DFT results

| compound | space group | case | functional | binding energy (positive if they attract) (v_O(+2) + H_i(+1) → v_O–H_i(+3)) [eV] |
|---|---|---|---|---|
| rhombohedral LaAlO3 | R-3c | vacancy of O next to interstitial H | r²SCAN | -0.14 |